Simulation summary

With the learned potential PET-MAD (on structures that it relaxed and DFT didn't), we obtain for ilmenite NaSbO3 in R-3 (ion: Na, by: vacancy) a MLIP energy barrier for sodium migration via the vacancy mechanism of 0.38 eV and a ML-potential V_Na diffusion barrier E_mig for transport in all three directions of 0.62 eV. With the learned potential PET-MAD (on structures that it relaxed and DFT didn't), we obtain for Na₄LiF₅ (sodium lithium fluoride) in Imm2 (ion: Na, by: vacancy) a MLIP energy barrier for sodium migration via the vacancy mechanism of 0.62 eV.